DFT results

Crystal & Space group & Functional & Formation energy [eV per atom] \\
\hline
monoclinic Cs2Rh3S6 & C2/m & r²SCAN & -0.81 \\